First-principles data

Task: estimate the MACE-MPA-0 (machine-learned potential) result for CdZnSn₂As₄ (space group I4̄, #82) (pressurized to 4.5 GPa).
Answer: lowest ω_opt(Γ) (< 0 if imaginary) 37.01 1/cm